Computed values

PBE predicts that ZrSi₄GeN₈ (space group I4̄) (remark: doubtful: the cell and its end members may not have kept one structure) has a mixing energy relative to Si₂GeN₄ and ZrSi₂N₄ in the I4̄2d structure of 68.18 meV/atom.